Calculated properties

1. interstitial O in amorphous In-Ga-Zn oxide (In:Ga:Zn = 4:2:3), mean over sites: HSE06 (relaxed in HSE06) (remark: a learned potential made the glass; not checked against measurements; it may sooner change its charge at some sites; a lower hop is often missed; the sites that gave a value needn't be typical) lowest single-hop barrier (charge -2, the spare oxide ion moves on) 0.64 eV